Simulation summary

Task: estimate the GGA-PBEsol result for Nb₅CrN₆ (C2/m, #12) (remark: not the ground state).
Answer: density of states N(E) averaged over approximately EF ± 0.4 eV 0.505 states/eV per atom, spin polarisation of the electronic states near the Fermi level 15.41 % and maximum site-projected spin moment 2.199 μB

Task: estimate the r²SCAN+D3(BJ) result for PtNb₂S₆ (P-1, #2) (ordered, space group P-1).
Answer: density of states N(E) averaged over approximately EF ± 0.4 eV 0.363 states/eV per atom

Q: What does GGA-PBEsol give for Sc4Ni6SnGe3 (Pm) (at 1.5 GPa)?
A: The density of states N(E) averaged over approximately EF ± 0.4 eV is 0.641 states/eV per atom.

Task: estimate the HSE result for GeSnC (Imma, #74) (remark: doubtful: the cells may differ in a second way, such as a distortion that only some of them made, so their differences needn't come from the stated change).
Answer: density of states N(E) averaged over approximately EF ± 0.4 eV 0.211 states/eV per atom

Task: estimate the vdW-DF2 result for Ta₂MoAl₇Co (Cm, #8).
Answer: density of states N(E) averaged over approximately EF ± 0.4 eV 0.472 states/eV per atom

Task: estimate the r²SCAN+SOC result for SrCa₃Pt₂Pd (R3m, #160) (R3m configuration, 50% heteroatomic pairs).
Answer: density of states N(E) averaged over approximately EF ± 0.4 eV 0.302 states/eV per atom

Task: estimate the HSE result for CrPd₃As₂ (Ibam, #72).
Answer: density of states N(E) averaged over approximately EF ± 0.4 eV 0.377 states/eV per atom, spin polarisation of the electronic states near the Fermi level -24.32 % and maximum site-projected spin moment 3.147 μB

Task: estimate the rev-vdW-DF2 result for Mo₃TaS₇Te (Pm, #6).
Answer: density of states N(E) averaged over approximately EF ± 0.4 eV 0.348 states/eV per atom